{"compound": "IrRhCoCu", "space_group": "No. 156", "system": "uudd state", "method": "BEEF-vdW", "remark": "doubtful", "E − E(parallel-spin start) [meV per Co atom]": 258.4}
{"compound": "CoO", "space_group": "No. 216", "system": "tetrahedral spin order", "method": "DFT (r2SCAN)", "remark": "doubtful", "E − E(parallel-spin start) [meV per Co atom]": -121.9}
{"compound": "MgCo2", "space_group": "No. 227", "system": "uudd state", "method": "DFT (r2SCAN)", "remark": "doubtful", "E − E(parallel-spin start) [meV per Co atom]": 366.6}
{"compound": "CoPd2", "space_group": "No. 71", "system": "uudd state", "method": "BEEF-vdW", "remark": "doubtful", "E − E(parallel-spin start) [meV per Co atom]": 60.59}
{"compound": "Co2Ir3Al4", "space_group": "No. 47", "system": "120° spin spiral", "method": "AM05", "remark": "doubtful", "E − E(parallel-spin start) [meV per Co atom]": 41.25}
{"compound": "MoCoPt2", "space_group": "Pmm2", "system": "spins up-up-down-down", "method": "hybrid DFT (HSE06)", "remark": "doubtful", "E − E(parallel-spin start) [meV per Co atom]": 5.628}
{"compound": "RhCoPtAl", "space_group": "Pmmm", "system": "spins up-up-down", "method": "hybrid DFT (HSE06)", "remark": "doubtful", "E − E(parallel-spin start) [meV per Co atom]": -46.38}
{"compound": "CoOF", "space_group": "P41212", "system": "spins up-down-up-down", "method": "DFT (LDA)", "remark": "doubtful", "E − E(parallel-spin start) [meV per Co atom]": -26.90}
{"compound": "Ir2CoPt", "space_group": "No. 99", "system": "uudd state", "method": "DFT (PBEsol)", "remark": "doubtful", "E − E(parallel-spin start) [meV per Co atom]": 48.19}
{"compound": "CoPt2", "space_group": "No. 71", "system": "uudd state", "method": "DFT (PBEsol)", "remark": "doubtful", "E − E(parallel-spin start) [meV per Co atom]": 128.1}
{"compound": "Ru3Ir3Co", "space_group": "No. 8", "system": "120° spin spiral", "method": "DFT (r2SCAN)", "remark": "doubtful", "E − E(parallel-spin start) [meV per Co atom]": 220.1}
{"compound": "PdCo3", "space_group": "P63/mmc", "system": "spins 120° order", "method": "DFT (r2SCAN)", "remark": "doubtful", "E − E(parallel-spin start) [meV per Co atom]": 518.6}